Calculated properties

[GGA-PBEsol] rutile HfO2 (space group P42/mnm), neutral Hf vacancy, 24-atom cell: average displacement of first-nearest-neighbor atoms away from the defect site = 0.214 Å, displacement d_max of the most displaced host atom = 0.528 Å
[GGA-PBE] ordered W0.5Mo0.5N (space group P3m1), V(N) (q = 0) defect (site 4 of 4), simulation box of 32 atoms: average displacement of first-nearest-neighbor atoms away from the defect site = -0.021 Å, displacement d_max of the most displaced host atom = 0.035 Å
[DFT-LDA] Fe3CoB2 (space group Fmm2), Fe(Co) (q = 0) defect, in-plane biaxial strain of +1.6%, (010)-oriented ({110} in the tetragonal setting), supercell size 24 atoms: average displacement of first-nearest-neighbor atoms away from the defect site = -0.001 Å, displacement d_max of the most displaced host atom = 0.012 Å
[GGA-PBEsol] ordered CuIn0.5Al0.5Se2 (space group I-4), Al(Cu) (q = 0) defect (site 2 of 2), simulation box of 32 atoms: average displacement of first-nearest-neighbor atoms away from the defect site = 0.031 Å, displacement d_max of the most displaced host atom = 0.260 Å
[GGA-PBEsol] ordered Al0.25In0.75P (space group P-43m), Al(In) (q = 0) defect, simulation box of 32 atoms: average displacement of first-nearest-neighbor atoms away from the defect site = -0.136 Å, displacement d_max of the most displaced host atom = 0.136 Å
[GGA-PBE] Hf4AlN3 (space group P63/mmc), neutral Al-on-N antisite (site 1 of 2), 48-atom cell: average displacement of first-nearest-neighbor atoms away from the defect site = 0.207 Å, displacement d_max of the most displaced host atom = 0.328 Å
[r²SCAN] LaIrSi3 (space group I4mm), V(Ir) (q = 0) defect, simulation box of 45 atoms: average displacement of first-nearest-neighbor atoms away from the defect site = -0.005 Å, displacement d_max of the most displaced host atom = 0.172 Å
[GGA-PBEsol] Sn2Si6C7Ge (space group P3m1), V(C) (q = 0) defect (site 7 of 7), simulation box of 48 atoms: average displacement of first-nearest-neighbor atoms away from the defect site = -0.065 Å, displacement d_max of the most displaced host atom = 0.392 Å
[PBE+D3(BJ)] ordered WS0.25Se1.75 (space group P3m1), V(Se) (q = 0) defect (site 4 of 7), simulation box of 36 atoms: average displacement of first-nearest-neighbor atoms away from the defect site = -0.079 Å, displacement d_max of the most displaced host atom = 0.088 Å
[GGA-PBEsol] AuSn (space group Cmcm), V(Au) (q = 0) defect, -1.5% biaxial strain in the (11-20) plane, 32-atom supercell: average displacement of first-nearest-neighbor atoms away from the defect site = -0.127 Å, displacement d_max of the most displaced host atom = 0.164 Å
[GGA-PBEsol] HfTi2N3 (space group P-3m1), V(N) (q = 0) defect (next to 6 Ti), simulation box of 24 atoms: average displacement of first-nearest-neighbor atoms away from the defect site = 0.076 Å, displacement d_max of the most displaced host atom = 0.076 Å
[GGA-PBEsol] TiGaAl (space group I41md), V(Al) (q = 0) defect (next to 2 Al, 4 Ga and 6 Ti), simulation box of 24 atoms: average displacement of first-nearest-neighbor atoms away from the defect site = -0.041 Å, displacement d_max of the most displaced host atom = 0.098 Å
[GGA-PBE] BaTiO3 (space group Pm), V(O) (q = 0) defect (next to 2 Ti), simulation box of 30 atoms: average displacement of first-nearest-neighbor atoms away from the defect site = 0.111 Å, displacement d_max of the most displaced host atom = 0.120 Å
[GGA-PBEsol] Ge2Si5 (space group R3m), V(Si) (q = 0) defect (site 1 of 10), simulation box of 42 atoms: average displacement of first-nearest-neighbor atoms away from the defect site = -0.375 Å, displacement d_max of the most displaced host atom = 0.454 Å
[GGA-PBEsol] ordered Mg0.5Cd0.5SnO3 (space group R3), V(Mg) (q = 0) defect, simulation box of 40 atoms: average displacement of first-nearest-neighbor atoms away from the defect site = 0.121 Å, displacement d_max of the most displaced host atom = 0.152 Å
[r²SCAN] In2GaTe3 (space group P-3m1), V(In) (q = 0) defect, simulation box of 24 atoms: average displacement of first-nearest-neighbor atoms away from the defect site = 0.065 Å, displacement d_max of the most displaced host atom = 0.169 Å
[rev-vdW-DF2] SnPtS2Se2 (space group P3m1), neutral S vacancy (next to 3 Sn), 24-atom cell: average displacement of first-nearest-neighbor atoms away from the defect site = 0.023 Å, displacement d_max of the most displaced host atom = 0.603 Å
[GGA-PBE] BiIn2GaO6 (space group R3), neutral Bi-on-In antisite (site 1 of 2), 30-atom cell: average displacement of first-nearest-neighbor atoms away from the defect site = 0.143 Å, displacement d_max of the most displaced host atom = 0.170 Å
[GGA-PBE] HfSiO4 (space group I41/amd), V(Hf) (q = 0) defect, simulation box of 36 atoms: average displacement of first-nearest-neighbor atoms away from the defect site = 0.144 Å, displacement d_max of the most displaced host atom = 0.186 Å
[GGA-PBE] Ru2Pt2NiAl5 (space group P4mm), V(Pt) (q = 0) defect (next to 8 Al, 5 Pt and 1 Ru), simulation box of 40 atoms: average displacement of first-nearest-neighbor atoms away from the defect site = -0.043 Å, displacement d_max of the most displaced host atom = 0.098 Å
[GGA-PBEsol] SnO2 (space group I4/m), neutral Sn vacancy, 36-atom cell: average displacement of first-nearest-neighbor atoms away from the defect site = 0.084 Å, displacement d_max of the most displaced host atom = 0.188 Å
[r²SCAN] NbVO5 (space group Cm), Nb(V) (q = 0) defect, simulation box of 28 atoms: average displacement of first-nearest-neighbor atoms away from the defect site = 0.100 Å, displacement d_max of the most displaced host atom = 0.175 Å
[GGA-PBEsol] zincblende BP (space group F-43m), V(P) (q = 0) defect, simulation box of 54 atoms: average displacement of first-nearest-neighbor atoms away from the defect site = 0.130 Å, displacement d_max of the most displaced host atom = 0.130 Å
[r²SCAN] ordered Sn0.25Si0.75 (space group R-3m), V(Si) (q = 0) defect (next to 1 Si and 3 Sn), simulation box of 32 atoms: average displacement of first-nearest-neighbor atoms away from the defect site = -0.280 Å, displacement d_max of the most displaced host atom = 0.411 Å